Calculated properties

At the r²SCAN+rVV10 level, Zn$_{2}$RbCs$_{3}$Cl$_{8}$ (space group P-3m1, no. 164) shows an electrons per atom (filled shells, Cl 3p) of 5.7 and a band centre from the valence band top (filled shells, Cl 3p) of -0.99 eV. At the DFT (r2SCAN) level, Sn$_{2}$Zn$_{2}$La (space group Cmcm, no. 63) shows a volume of 23 Å³/atom. According to DFT (r2SCAN), RuNi$_{3}$Sc$_{2}$ (space group R-3m, no. 166) has a plasma frequency of 3.70 eV, a rms Fermi velocity of 2.95 ×10⁵ m/s, a resistivity times mean free path of 11.9 ×10⁻¹⁶ Ω m², a lowest plasma frequency of 3.55 eV, a highest plasma frequency of 3.97 eV and a resistivity times mean free path along best axis of 9.72 ×10⁻¹⁶ Ω m². According to DFT (r2SCAN), CdIn2GeN4 (space group I-42m) has a field gradient Vzz (Cd) of 11.0 ×10²¹ V/m², a field gradient's asymmetry (Cd) of 0.00, a field gradient Vzz (In) of 0.96 ×10²¹ V/m², a field gradient's asymmetry (In) of 0.00, a quadrupole coupling size (In) of 17.9 MHz and a highest NQR line (In) of 2.99 MHz. According to r²SCAN+rVV10, Ac$_{2}$NI$_{2}$Cl (space group Ibam, no. 72) has an electron mass (along a) of 0.40 m_e, an electron mass (along c) of 0.44 m_e and an electron mass (along b) of 0.84 m_e. At the r²SCAN+rVV10 level, RbK2SbCl6 (space group R3) shows a field gradient Vzz (Rb) of 1.52 ×10²¹ V/m², a field gradient's asymmetry (Rb) of 0.00, a quadrupole coupling size (Rb) of 4.90 MHz, a highest NQR line (Rb) of 2.45 MHz, a field gradient Vzz (Sb) of -1.58 ×10²¹ V/m² and a field gradient's asymmetry (Sb) of 0.00. According to r²SCAN+U shifted to the HSE06 gap, NbCrAlO$_{6}$ (space group P4$_{2}$nm, no. 102) has a theoretical onset above band gap of 0.02 eV, an onset of direct absorption at 10 per μm of 2.12 eV, a direct absorption at 589 nm of 9.1 per μm and an efficiency of an ideal solar cell 0.5 μm thick by direct absorption of 28.9 %. According to DFT (r2SCAN), LiCmTiO$_{4}$ (space group P4/nmm, no. 129) has a formation energy of -3.2 eV/atom. According to r²SCAN shifted to the HSE06 gap, K4Ti2(PO4)F9 (space group P21/c) has an onset of direct absorption at 1 per μm of 4.99 eV, a theoretical onset above band gap of 0.00 eV, an onset of direct absorption at 10 per μm of 5.01 eV, a direct absorption at 589 nm of 0.00 per μm and an efficiency of an ideal solar cell 0.5 μm thick by direct absorption of 0.0 %. According to DFT (r2SCAN), Sr2Zn7In (space group P-4m2) has a width of hyperbolic range of 0.00 eV and a mean interband ε2 from 800 to 2500 nm of 32. According to r²SCAN+rVV10, Sr$_{3}$GeS$_{4}$ (space group Pmm2, no. 25) has a distance to the next valence band of 1.15 eV. According to DFT (r2SCAN), Zn$_{5}$AuPd$_{6}$ (space group Immm, no. 71) has a volume of 14 Å³/atom. At the DFT (r2SCAN) level, BeHgS$_{2}$ (space group I-42d, no. 122) shows an electrons per atom (filled shells, Hg 5d) of 10, a band centre from the valence band top (filled shells, Hg 5d) of -6.26 eV, an electrons per atom (filled shells, S 3p) of 4.7 and a band centre from the valence band top (filled shells, S 3p) of -2.62 eV. At the r²SCAN+rVV10 level, U$_{2}$LiK$_{2}$S$_{6}$ (space group C2/m, no. 12) shows a field gradient Vzz (K) of -1.86 ×10²¹ V/m², a field gradient's asymmetry (K) of 0.39, a quadrupole coupling size (K) of 2.71 MHz, a highest NQR line (K) of 1.39 MHz, a field gradient Vzz (Li) of -0.045 ×10²¹ V/m² and a field gradient's asymmetry (Li) of 0.83. According to DFT (r2SCAN), WSb$_{2}$S (space group C2/m, no. 12) has an elastic constant (C46) of -6.8 GPa. According to r²SCAN+rVV10, C$_{8}$H$_{2}$ClIN$_{2}$S$_{2}$Se$_{2}$ (space group Pc, no. 7) has a mean Bader charge (C) of 0.11 e, a mean Bader charge (H) of 0.09 e, a mean Bader charge (N) of -1.28 e, a mean Bader charge (Se) of 0.44 e, a mean Bader charge (S) of 0.27 e and a mean Bader charge (I) of 0.28 e.